Crystal & Case & Functional & Remark & Effect of solute on work of separation, per solute atom, Rice-Wang (positive = cohesion-enhancing, negative = embrittling), MoSi2-side fracture surface carrying the solute [eV] \\
\hline
Sb substituting for Si at the coincidence interface of tetragonal MoSi2(110) with β-Si3N4(0001) & one solute atom per 0.53 nm², matched at 3:1 surface cells, rotated by 29.9°, Si3N4 strained by 3.1% and 2.8% & RPBE & the same calculation in r2SCAN missed its lab check; an idealized interface, with no sites tried inside the Si3N4; the fracture surfaces are metastable & -0.90 \\